Computed values

Task: estimate the optB88-vdW//rev-vdW-DF2 result for the transfer of one hydrogen atom from CH3OH* to the surface, leaving CH2OH*, on Mo(110) initially covered with 2.3 EtCp groups/nm² (1.75 nm² surface supercell) (remark: the same calculation in rev-vdW-DF2 missed its lab check on clean surfaces' barriers).
Answer: forward barrier E_a,fwd, referenced to the adsorbed reactant 0.81 eV and reverse activation energy relative to the separately adsorbed products 1.27 eV

Task: estimate the HSE06-D3(BJ)//r2SCAN+rVV10 result for the reaction SbH* → Sb* + H* (decomposition of an adsorbed fragment; the group's H moves to a surface Ge atom that is two bonds from its site) bridging the two atoms of one dimer (Ge and Ge) on otherwise bare Si(001) 2×1 surface whose outermost layer is Ge (2.36 nm² surface cell) (remark: its k-points omit Γ, so the gap may be too wide; the path was followed in a higher electronic state).
Answer: calculated band gap of the thin slab with adsorbed products (surface states included) 0.98 eV

Task: estimate the r2SCAN+rVV10 with HSE06 band edges result for a tungsten substitutional on antimony (W_Sb) in stibnite Sb2S3 [#62] (4c site, 5 S neighbors, mean distance 2.70 Å, chemical potentials giving the lowest formation energy: Δμ(W) = -1.68 eV, Δμ(Sb) = 0 eV (elemental references)) (remark: not checked against measurements).
Answer: formation energy (E_F = E_g/2) 2.16 eV

Task: estimate the RPBE on rescaled r2SCAN geometries result for the substitutional Mn-Mn pair on Rh sites in Rh [#225] (supercell of 108 sites, pair 3.78 Å apart on sites 3.81 Å apart with 4 host neighbours in common, moments aligned parallel) (remark: the same calculation in r2SCAN missed its lab check on indium's pairs in Cu and Ag).
Answer: pair binding energy (positive when binding is favorable) -0.025 eV

Q: What does PBEsol on HSE06 geometries give for the chlorine-lanthanum pair (Cl_O–La_Zr) in monoclinic ZrO2 (charge -1, spin 1/2, on the O site with 3 Zr at a mean 2.09 Å, about C1 symmetry, nucleus: Zr with 6 O at 2.05 to 2.30 Å and 1 Cl at 2.49 Å, with the most spin)?
A: The integrated spin magnetization in the atom's Voronoi volume is 0.308 electrons.

Q: What does one-shot HSE06 on r2SCAN+rVV10 orbitals and geometries give for a free-standing (001) film of 6 cation layers cut from polar orthorhombic (Pca21) Hf0.5Zr0.5O2 (polar axis c, Hf and Zr in alternate planes, 1×2 cell, with 2 × (OH⁻ added on the positive face and H⁺ added on the negative face), doped with 1 Ce for Hf per 53 Å² cell, dopants in the outermost cation layer at the polarization's positive face) (remark: not checked against measurements; sensitive to the arrangement of H; the k-mesh can miss a band edge)?
A: The ionisation energy E_I on the P+ side is 7.60 eV, the E_vac − E_VBM at the negative polar surface is 6.59 eV, the E_vac − E_CBM at the positive polar face is 3.00 eV, the electron affinity E_vac − E_C on the side with negative bound polarization charge is 1.99 eV and the calculated band-gap energy (counting any surface states) is 4.60 eV.

Q: What does r2SCAN+rVV10 give for the reaction H(g) + SiH3* → SiH2* + H2(g) (abstraction by a radical) at a surface C atom on diamond (110) (H-terminated apart from the reacting site) (neighbouring C capped by H, 1.07 nm² simulation cell) (remark: this method missed its lab check on barriers; no saddle was found)?
A: The reaction barrier referenced to the starting point of the path is 0.00 eV and the overall kinetic barrier for reaction and desorption (largest cumulative climb between any state and a later one) is 0.05 eV.

Task: estimate the HSE06 result for interstitial O near the interfaces of the HfO2/SiO2/Si(110) structure (1.1 Å into the amorphous HfO2 from interface 3, the second interface of SiO2 with HfO2, bonded to 3 Hf + 1 O at charge 0, bonded to 2 Hf at charge -2) (remark: one site in one model; one charge is only metastable; its depth differs with its charge; this method missed its lab check).
Answer: 0/-2 CTL with respect to the VBM of Si -0.58 eV, separation of the Si conduction-band bottom from the 0/-2 charge-state transition level, E_CBM − ε 1.70 eV, ε(0/-2) − E_VBM, a-HfO2 2.04 eV, (0/-2) charge transition level below the CBM of amorphous HfO2 3.51 eV, ε(0/-2) − E_VBM, a-SiO2 2.66 eV and (0/-2) charge transition level below the CBM of amorphous SiO2 4.81 eV

Task: estimate the rev-vdW-DF2 result for HCOOH on acac-precovered Ru(0001) (2.5 acac/nm²) (1.59 nm² cell, acac: acetylacetonate).
Answer: net charge of the adsorbed species by Bader analysis -0.60 e, Δφ on adsorption -0.26 eV and ω_max of the adsorbate (harmonic) 3112 cm^-1

Q: What does r2SCAN give for a bismuth substitutional on yttrium (Bi_Y) in C-type Y2O3 (Y site with 6 O ligands, mean bond length 2.28 Å, net spin moment 1 μB when the charge is -3 and 0 μB when it is -4) (remark: one charge is never the lowest (negative U); it has rearranged away from the named sites; the same atoms are lower as another defect; such barriers missed their lab check, and real ones can be far lower)?
A: The classical electron capture barrier at charge -3 from the configuration coordinate diagram is 0.16 eV and the Marcus electron-capture barrier, q = -3 is 0.15 eV.

Task: estimate the ωB97M-V/C-PCM//B3LYP-D4 result for the aqueous cleavage of the Si-Si bond of SiF3-SiH2CH3 (a cluster model of carbon-doped silicon) by water (associative pathway in pure water, 3 extra explicit H2O) (remark: this method missed its lab check; a lower path may exist).
Answer: activation free energy at 25 °C (largest rise from the reactants or any earlier minimum) 138.5 kJ mol⁻¹ and log₁₀(k_TST/s⁻¹) per bond (pure H₂O, 25 °C) -11.5

Q: What does CCSD(T)//ωB97X-D3(BJ) give for the gas-phase insertion SiH2Cl2 + GeH2 → GeH2ClSiH2Cl (remark: the same calculation in ωB97M-V missed its lab check on activation energies; its basis overbinds saddles with such heavy atoms, so the barrier is probably too low)?
A: The 298 K activation enthalpy for the singlet channel measured from the separated-reactant asymptote is 9.3 kJ mol⁻¹.